Simulation summary

Formula, Symmetry, Case, Method, Remark, Result
ZrSnS4, No. 1, "point defect Ga_Sn (site 1 of 2), 1 in 4", r2SCAN+D3(BJ)-ATM, -, substitution energy 0.81 eV
NaAlP2S6, No. 43, -, DD-RSH-CAM, -, theoretical widest gap near the Fermi level 4.571 eV; theoretical gap between filled and empty levels 4.571 eV
Sc2SbTe, No. 166, -, r2SCAN+SOC, -, density of states within about 0.4 eV of the Fermi level 0.536 states/eV per atom
In3Ga2AlAs6, No. 3, "point defect Cd_In (site 2 of 2), 1 in 6", r2SCAN+rVV10+SOC, -, theoretical widest gap near the Fermi level 0.425 eV; theoretical gap between filled and empty levels 0.000 eV
ScPt2Ag, No. 139, "point defect Cd_Ag, 1 in 8", SG4, -, substitution energy -0.33 eV
SrCo2O3, No. 65, -, DFT-HSE06, doubtful, theoretical band gap 1.91 eV
RbKCaH4, No. 107, "(100) surface plane, 4.4 Å film", DFT-r2SCAN, -, ionization potential 4.27 eV
LaNbMnGe2, No. 119, "(100) surface plane, 8.1 Å film", PET-OMat-S (machine-learned potential), -, surface energy 1.47 J/m²